compound; space group; method; elastic shear modulus [GPa]; Young's modulus (Y) [GPa]
SrTh5Sb3; I4/mmm; r2SCAN+rVV10; 33; 86